Computed values

We ran GGA-PBEsol on Ni2PdSn (space group P4/mmm) (remark: doubtful: the cell and its end members may not have kept one structure) and found that its ΔE_mix vs. Pm-3m Pd3Sn and Pm-3m Ni3Sn is 33.20 meV atom⁻¹.